Computed values

Crystal & Symmetry & System & Functional & Density of states within about 0.2 eV of the Fermi level [states/eV per atom] & Mean Fermi velocity [10⁵ m/s] & Energy relative to the unstrained cell [meV/atom] & Shear stress [GPa] \\
\hline
Sc2ZnIn & P4/mmm, no. 123 & +6.75% shear strain between [100] and [001] & r2SCAN & 0.689 & 3.149 & 21.42 & 4.969 \\